Computed values

Within PBE0-D3(BJ), gaseous AlCl2(OiPr) is found to have an electric dipole moment of 2.24 D, an E_HOMO of -8.49 eV, a calculated E_LUMO − E_HOMO of 7.48 eV, a zero-point vibrational correction of 268.0 kJ/mol, a S°(298 K) of 407 J/(mol K) and a strongest IR band position (harmonic) of 1217 cm^-1.